Simulation summary

Compound  System  Theory  Remark  Net s spin on the atom (in its PAW sphere) [electrons]  Net p spin on the atom (in its PAW sphere) [electrons]  Net d spin on the atom (in its PAW sphere) [electrons]
InGaZnO4 in the amorphous phase  In atom (neighbours O at 2.08, 2.16, 2.17, 2.20, 2.25 and 2.32 Å; nearest metal Ga at 2.97 Å; 4.4 Å from the defect) at an O vacancy holding two H (charge +1; as two H on metals; the missing O was bonded to 2 In, 1 Ga and 1 Zn; nearest metals Ga at 2.1 Å, In at 2.2 Å, Zn at 2.3 Å, In at 2.5 Å and Zn at 3.2 Å)  LAK on r²SCAN geometries  a learned potential made the glass; the structure isn't a minimum in HSE06; this form is never the stable one in HSE06  -0.002  0.003  0.005